First-principles data

Calculations on Cd3Zn3S2Te4 (Cm) (+1% biaxial strain in the (001) plane) with r2SCAN meta-GGA yield a volume per atom of 28.9 Å3/atom.

With rSCAN, we obtain for AgZrRuRh (F-43m, cubic) a DOS near E_F (about ±0.2 eV) of 1.060 states/eV per atom and a mean Fermi speed of 2.703 10⁵ m/s.

Calculations on chalcopyrite CuGaSe2 (I-42d, tetragonal) (+1.5% biaxial strain in the (110) plane) with PET-OMat-S+D3(BJ) (machine-learned potential) yield a lowest optical phonon frequency at Γ (imaginary shown as negative) of 56.01 cm⁻¹.

Calculations on Mg4IrAgSn2 (P-6m2, hexagonal) with LAK yield a DOS near E_F (about ±0.2 eV) of 0.208 states/eV per atom.

With HSE06 hybrid DFT, we obtain for Pt8Co2ZnHg (I4/mmm, tetragonal) a heat of formation of -0.34 eV atom⁻¹.

Calculations on LiBa2CuAs2 (P-6m2, hexagonal) with PET-MAD-S 1.6+D3(BJ) (machine-learned potential) (remark: without LO-TO splitting) yield a highest optical phonon frequency at Γ of 396 cm⁻¹.

Calculations on MgO (Fm-3m) (+3% shear strain between [001] and [110]) with DFT (PBEsol) yield an E_strain of 3.796 meV per atom and a shear stress of 4.334 GPa.

With DFT (PBEsol), we obtain for MnCo5Pd2 (I4/mmm, tetragonal) a second-order elastic constant C13 of 158.9 GPa, a second-order elastic constant C33 of 271.4 GPa, a second-order elastic constant C44 of 147.4 GPa, a largest single-site spin moment (m_max) of 3.109 μB, a Poisson's ratio (Hill) of 0.287 and a polycrystalline longitudinal sound velocity of 5.826 km s⁻¹.

With r2SCAN-L, we obtain for Mg2HfO4 (Pbam, orthorhombic) a volume per atom of 11.2 Å3/atom.

With DFT (PBEsol), we obtain for YScAg2 (P4/mmm, tetragonal) a volume per atom of 21.2 Å3/atom.

Calculations on NbSn3S7Se (P3m1, trigonal) with mTASK yield a DOS near E_F (about ±0.4 eV) of 0.174 states/eV per atom.

With N12, we obtain for KInO2 (P63/mmc, hexagonal) (+2% biaxial strain in the (11-20) plane, other dimensions held) a lowest optical phonon frequency at Γ (imaginary shown as negative) of 39.39 cm⁻¹, a relative permittivity ε_r (electronic contribution, averaged over directions) of 3.741 and a long-wavelength index of refraction (isotropic average) of 1.934.

Calculations on Sc2AsTe (P63/mmc, hexagonal) (-3% biaxial strain in the (0001) plane) with optB88-vdW yield a DOS near E_F (about ±0.2 eV) of 0.542 states/eV per atom, an E_strain of 17.79 meV per atom and a mean biaxial stress (tension positive) of -4.305 GPa.

Calculations on TaPd6Zn (P4/mmm, tetragonal) with SCAN yield a DOS near E_F (about ±0.2 eV) of 0.416 states/eV per atom.

Calculations on Cs2SnHgI6 (R-3, rhombohedral) with HSE06 hybrid DFT yield a theoretical electronic band gap of 0.00 eV.

With r2SCAN meta-GGA, we obtain for MgSnSe2 (R-3m) a theoretical direct gap E_g,dir of 0.829 eV.

Calculations on Co3PtAl4 (R3) with DFT (PBEsol) yield a bulk elastic modulus of 176 GPa.

With DFT (PBEsol), we obtain for Y2SbO2 (I4/mmm, tetragonal) a lowest optical phonon frequency at Γ (imaginary shown as negative) of 72.11 cm⁻¹.

Calculations on K2AlInO4 (P2/m, monoclinic) (on the lattice of K2ScInO4) with MVS yield a theoretical electronic band gap of 3.26 eV.

With HISS, we obtain for β-PdCu (-1% biaxial strain in the (111) plane) (remark: without LO-TO splitting) a highest optical phonon frequency at Γ of 222 cm⁻¹.

With MACE-MPA-0+D3(BJ) (machine-learned potential), we obtain for Sr3CaS2O2 (Cmmm, orthorhombic) a bulk elastic modulus of 66 GPa.

With DFT (PBEsol), we obtain for IrRuCuAl (F-43m) a bulk elastic modulus of 243 GPa.

With r2SCAN meta-GGA, we obtain for Sc2SeTe (R3m, rhombohedral) a volume per atom of 23.1 Å3/atom.

Calculations on In2Sc3P3N2 (C2/m, monoclinic) with HSE06 hybrid DFT yield a theoretical electronic band gap of 0.00 eV.